Computed values

At the r2SCAN ΔSCF on r2SCAN+rVV10 geometries level, a surface Zr atom (bonded to 6 O, and to O of the adsorbate; 1.1 Å below the adsorbate-free surface's top heavy atom) beside the adsorbed product of the step O-Hf(NEtMe)3* + H2O → O-Hf(NEtMe)2(OH)* + HNEtMe (earlier: Hf(NEtMe)4 binds at O-H and loses NEtMe as HNEtMe) on ZrO2(001) (monoclinic, hydroxylated, bridging OH at 7.5 nm⁻²) (θ = 0.93 nm⁻²) (remark: its lab check passed, but had no case like this; its calibration, in a metal, may not carry over; the product may have lower forms; less sure for a transition metal in a compound) shows a core-level Zr 3d5/2 binding energy (from the vacuum level of the adsorbate-free surface, calibrated to one measured line) of 186.53 eV.